[DFT-r2SCAN] Mn3Si (Pm-3n), (100) surface: surface energy = 1.7 J/m²